Computed values

1. GaPdSm (space group #62): r²SCAN hyperbolic bandwidth 0.00 eV, mean imaginary part of the interband dielectric function from 800 to 2500 nm 47